DFT results

AM05 predicts that Cu3Zr2Zn in P-3m1 (remark: doubtful: it includes the strain energy of another functional's geometry) has a ΔH<sub>mix</sub> relative to CuZr (Pm-3m) and CuZn (Pm-3m) of -54.31 meV per atom.